First-principles data

formula & method & remark & result \\
\hline
(O$_2$)_i in low-density a-InGaZnO$_4$ (ρ = 5.53 g cm⁻³) & HSE06 (relaxed in HSE06) & a learned potential made the glass; not checked against measurements, and a related check on crystals missed & (0/-2) transition level SD over void-adjacent sites 0.27 eV; (0/-1) transition level SD over void-adjacent sites 0.40 eV; (-1/-2) transition level SD over void-adjacent sites 0.26 eV \\
an interstitial O2 molecule in amorphous In-Zn oxide (In:Zn = 1:5) & HSE06 (relaxed in HSE06) & a learned potential made the glass; not checked against measurements, and a related check on crystals missed; the sites that gave a value needn't be typical & (0/-2) transition level SD over void-adjacent sites 0.31 eV; (0/-1) transition level SD over void-adjacent sites 0.35 eV \\
interstitial O$_2$ in a-In$_2$O$_3$ & HSE06 (relaxed in HSE06) & a learned potential made the glass; not checked against measurements, and a related check on crystals missed & (0/-2) transition level SD over void-adjacent sites 0.28 eV; (0/-1) transition level SD over void-adjacent sites 0.47 eV; (-1/-2) transition level SD over void-adjacent sites 0.23 eV \\
interstitial O$_2$ molecule in a-InGaZnO of composition In:Ga:Zn = 1:1:2 & DD-PBE0 & a learned potential made the glass; not checked against measurements, and a related check on crystals missed & (0/-2) transition level SD over void-adjacent sites 0.25 eV; (0/-1) transition level SD over void-adjacent sites 0.23 eV; (-1/-2) transition level SD over void-adjacent sites 0.41 eV \\
molecular O$_2$ at an interstitial site in a-In-Zn-O (In:Zn atomic ratio 1:1) & DD-PBE0 & a learned potential made the glass; not checked against measurements, and a related check on crystals missed & (0/-2) transition level SD over void-adjacent sites 0.32 eV; (-1/-2) transition level SD over void-adjacent sites 0.31 eV \\
interstitial O$_2$ molecule in a-InGaZnO of composition In:Ga:Zn = 2:1:2 & HSE06 (relaxed in HSE06) & a learned potential made the glass; not checked against measurements, and a related check on crystals missed & (0/-2) transition level SD over void-adjacent sites 0.21 eV; (0/-1) transition level SD over void-adjacent sites 0.20 eV; (-1/-2) transition level SD over void-adjacent sites 0.24 eV \\